Calculated properties

Crystal	Space group	Case	Functional	Remark	E<sub>surf</sub> [J/m2]
CdIn<sub>2</sub>GeN<sub>4</sub>(110) slab	I-42m, no. 121	-	r²SCAN	-	1.59
half-Heusler DyNiBi(100) slab	-	non-spin-polarized	r²SCAN	may be polar	1.24
K<sub>3</sub>BrCl<sub>2</sub>(130) slab	Immm, no. 71	-	r²SCAN+rVV10	-	0.20
AgZnInTe<sub>3</sub>(51-2) slab	Cm, no. 8	-	r²SCAN+rVV10	-	0.40
Ti6IrGa	Pm-3	(100) surface	LDA	-	2.25
YbHg<sub>2</sub>(11-21) slab	P6/mmm, no. 191	-	r²SCAN	-	0.81
ScTiN<sub>2</sub>(001) slab	I4<sub>1</sub>/amd, no. 141	-	r²SCAN	-	1.44
Hf<sub>2</sub>AuAl<sub>3</sub>(11-23) slab	R-3m, no. 166	-	r²SCAN+rVV10	-	2.11
Tb5Tl3	I4/mcm	(001) surface	r²SCAN	-	1.00
Li<sub>2</sub>RhGa(110) slab	F-43m, no. 216	-	r²SCAN	-	1.08
MnFe<sub>3</sub>Al<sub>4</sub>(104) slab	P4/mmm, no. 123	-	r²SCAN	-	1.60
Ba<sub>3</sub>ZnO<sub>4</sub>(100) slab	Cmc2<sub>1</sub>, no. 36	-	r²SCAN	-	0.49